First-principles data

crystal	symmetry	system	theory	remark	result	lab value
Sn$_4$SSe$_6$Te	P3m1	-	HSE06+D3(BJ)	-	formation enthalpy -0.4 eV/atom	-
C4H10N4S2	P-1	at 4 GPa	optB88-vdW	-	computed smallest valence-to-conduction band gap at the same k-point 3.339 eV	-
Ga$_4$AlSb$_5$	Cm	-	PET-MAD-S 1.6 (machine-learned potential)	-	modulus of rigidity (Hill average) 27.65 GPa; aggregate Young's modulus Y (VRH) 69.85 GPa; Poisson's ratio (Hill) 0.263; empirical-model Hv 4.175 GPa; longitudinal acoustic velocity (polycrystalline average) 4.054 km s⁻¹; v$_t$ (polycrystal) 2.299 km s⁻¹	-
BaGa$_2$Se$_4$	Cccm	biaxial ε$_∥$ = +0.75%, (010) plane	vdW-DF2	-	directional harmonic mean hole mass ⟨1/m$_h$*⟩⁻¹ 0.630 m0; strain energy per atom 0.587 meV/atom; average in-plane stress (tensile positive) 0.407 GPa	-
Si5GeC4	Imm2	+1% uniaxial strain along [100]	DFT (PBEsol)	-	cell volume per atom 12 A^3/atom	-
Y$_2$Co$_2$CPb$_2$	C2/m	-	DFT (PBEsol)	-	DOS within ~0.2 eV of E$_F$ 0.679 states/eV per atom	-
CaLaGaPb	Amm2	-	r2SCAN meta-GGA	-	v$_t$ (polycrystal) 2.150 km s⁻¹; elastic-constant Debye temperature T$_D$ 228.3 K	-
Ag$_2$ZnGeSe$_2$Te$_2$	C2	-	DFT (PBEsol)	-	computed band-gap energy 0.0 eV	-
Nb5Mo3	P4/mmm	-	OFR2	doubtful: the k-mesh, or the interpolation on it, may be too coarse	DOS within ~0.2 eV of E$_F$ 0.814 states/eV per atom	-
intermetallic MnRuNi2Al4	P4/mmm, tetragonal	-	AM05	-	DOS within ~0.2 eV of E$_F$ 0.552 states/eV per atom; spin polarization ratio near the Fermi energy -35.28 %; maximum site-projected spin moment 2.193 μB	-
Cd$_3$PbSeTe$_3$	P3m1	-	DFT (PBEsol)	without LO-TO splitting	highest Γ-point phonon frequency 170 1/cm	-
manganese diselenide	P$\bar{3}$m1	-	HSE06 hybrid DFT	doubtful: it includes the strain energy of another functional's geometry	formation enthalpy -0.5 eV/atom	MnSe2 (Pa-3): formation enthalpy -40 kcal/mol
CsCuSe	P6$_3$/mmc	lattice fixed to that of TlCuSe	GW (G0W0@HSE06)	-	computed smallest valence-to-conduction band gap at the same k-point 2.560 eV	-
Hf3TiS5Se3	P3m1	-	TM	-	DOS within ~0.4 eV of E$_F$ 0.141 states/eV per atom	-
MoPd5Si4	P4/mmm	-	MACE-MPA-0 (machine-learned potential)	-	second-order elastic constant C$_{11}$ 163.2 GPa; second-order elastic constant C$_{12}$ 174.3 GPa; second-order elastic constant C$_{13}$ 176.1 GPa; second-order elastic constant C$_{33}$ 211.3 GPa; second-order elastic constant C$_{44}$ 27.92 GPa	-
GaCu2Ag	P4/mmm	-	PET-OMat-S (machine-learned potential)	-	lowest zone-center optical phonon frequency (negative if imaginary) 54.25 1/cm	-